Nb$_2$PdSe$_6$ (C2/m, #12)
functional: r2SCAN+rVV10
bulk modulus: 42 GPa

Th$_3$AlC$_3$ (P4/mmm, #123)
functional: r2SCAN meta-GGA
plasma frequency: 3.06 eV
rms Fermi velocity: 4.80 ×10⁵ m/s
resistivity times mean free path: 26.4 ×10⁻¹⁶ Ω m²
lowest plasma frequency: 2.78 eV
highest plasma frequency: 3.20 eV
resistivity times mean free path along best axis: 24.2 ×10⁻¹⁶ Ω m²